Calculated properties

TiNb5NiPt [Pmm2] was studied in HISS+SOC, where its computed band gap Eg equals 0.00 eV.

Within HSE06, Cs2TlCl5 [I4mm] is found to have a computed band gap Eg of 3.62 eV.